- Ba10N4SeS3 (#1): SCAN mean electron effective mass 0.39 m_e
- NaLiZnS2 (#156), +1.5% biaxial strain parallel to (0001): r2SCAN meta-GGA mean electron effective mass 0.23 m_e
- CaTiO3 (P4/mbm): DFT-LDA mean electron effective mass 0.55 m_e
- BeHg3S4 (#215): DFT (PBEsol) mean electron effective mass 0.09 m_e
- NaPuCO5 (P63/mmc): r2SCAN meta-GGA (remark: doubtful) mean electron effective mass 4.87 m_e
- BI3 (P63/m), at 8 GPa: rev-vdW-DF2 mean electron effective mass 0.61 m_e
- CH3Cl3Sn (Pnma): HSE06+D3(BJ) mean electron effective mass 0.70 m_e
- Ga2Se2Te (#109): r2SCAN+D3(BJ) (remark: doubtful) mean electron effective mass 0.41 m_e
- HfSn3S7Se (R3m), -2.4% biaxial strain in the (0001) plane: DFT (PBEsol) mean electron effective mass 0.38 m_e
- CH8N4O4S (#2), P = 2 GPa: HSE06+D3(BJ) mean electron effective mass 3.96 m_e
- θ-Al2O3 (#12), under uniaxial strain of +3.6% in the [100] direction, other dimensions fixed: BEEF-vdW mean electron effective mass 0.37 m_e
- La3Ag3Sb4 (#220): r2SCAN meta-GGA mean electron effective mass 0.30 m_e
- ordered Cd0.2Zn0.8Se (#119): MS2 mean electron effective mass 0.11 m_e
- Al4C2SSe (#82): DFT (PBEsol) mean electron effective mass 0.31 m_e
- InSiO3 (#162), under uniaxial strain of -2% in the [1-100] direction: r2SCAN meta-GGA mean electron effective mass 0.35 m_e
- Ba2CdSb2 (#36): GLLB-SC mean electron effective mass 0.18 m_e